Calculated properties

When Ta3NbC4 (Cmmm) (+3% uniaxial strain along [001], other dimensions held) is calculated with GGA-PBE, the ⟨d_NN⟩ is 2.239 Å, the shortest bond length from Nb to its first coordination sphere is 2.252 Å and the first-shell Nb bond distance (max.) is 2.285 Å.